Simulation summary

- ordered GaTa0.5Nb0.5O4 [P2, No. 3]: AM05 mean electronic relative permittivity 5.289, long-wavelength refractive index (mean over directions) 2.300